crystal  symmetry  theory  states at the Fermi level [per eV per atom]
orthorhombic IrMg$_{2}$Y  Pnma  r2SCAN  0.61
Mg14MnAl  P-6m2  r2SCAN  0.36